Task: estimate the r²SCAN with spin–orbit coupling result for FeSbS (P2_1/c, No. 14) (remark: The undoped crystal's own electrons and holes change the coefficient by 10 μV/K or more up to 10¹⁸ per cm³ at 600 K and up to 10²⁰ at 900 K, and the second set's often at heavier doping and lower temperature too. Those values, of which some even have their sign reversed, hang on the gap, and on giving electrons and holes the same relaxation time. r2SCAN usually makes a gap too narrow).
Answer: intrinsic electrical conductivity in the most conductive direction divided by the relaxation time at 600 K 0.0072 ×10¹⁸ per Ω m s, intrinsic electrical conductivity in the most conductive direction divided by the relaxation time at 900 K 0.17 ×10¹⁸ per Ω m s, undoped electrical conductivity normalised by relaxation time τ (second principal axis, 600 K) 0.0064 ×10¹⁸ per Ω m s, undoped electrical conductivity normalised by relaxation time τ (second principal axis, 900 K) 0.15 ×10¹⁸ per Ω m s, undoped electrical conductivity over relaxation time along the third principal axis at 600 K 0.0053 ×10¹⁸ per Ω m s and undoped electrical conductivity over relaxation time along the third principal axis at 900 K 0.14 ×10¹⁸ per Ω m s